When interstitial O near the interface of amorphous HfO2 on amorphous In2O3 (0.0 Å into the amorphous HfO2 from interface 1, bonded to 1 Hf + 2 O at charge +2, bonded to 2 Hf + 1 In at charge -2) is calculated with HSE (remark: one site in one model; this method missed its lab check), the transition level above valence band of amorphous In2O3 (+1/0) is 1.01 eV, the transition level below conduction band of amorphous In2O3 (+1/0) is 1.03 eV, the transition level above valence band of amorphous HfO2 (+1/0) is 1.30 eV, the transition level below conduction band of amorphous HfO2 (+1/0) is 4.25 eV, the transition level above valence band of amorphous In2O3 (0/-2) is 1.86 eV and the transition level below conduction band of amorphous In2O3 (0/-2) is 0.18 eV.